Calculated properties

formula	space group	theory	remark	electron effective mass m* [m0]
cubic vanadium rhodium germanide (VRhGe)	F-43m	LDA (VWN)	doubtful: the gap is so narrow that the bands may be inverted	0.31
rhombohedral HgPb6Se3Te4	R3m	TASK	-	0.70
monoclinic ordered SnSi0.5Ge0.5Se3	P21	DFT-LDA	-	0.82
tetragonal cesium rubidium tantalum telluride (CsRb2TaTe4)	I-42m	optB88-vdW	-	0.79